ZnSiAsSb (space group R3m), -0.5% biaxial strain in the (0001) plane; DFT (PBE); volume: 25.5 Å³/atom
WTiV2Se8 (space group C2/m, monoclinic); DFT (PBE); E_form: -0.58 eV atom⁻¹